Within r2SCAN+rVV10, the etch step *YF + HF(g) → *YF-F + H (on 1 O), where F is shared with Y and Y (HF splitting its H-F bond) on surface-fluorinated bixbyite-type Y$_2$O$_3$(111) with 3.1 F atoms/nm² in bridging positions (at a site with one Y that starts bonded to O at 2.21, O at 2.27, O at 2.30, O at 2.32, O at 2.34 and F at 2.40 Å, 1.94 nm² cell) is found to have a length of the new Y-F bond in the product of 2.47 Å.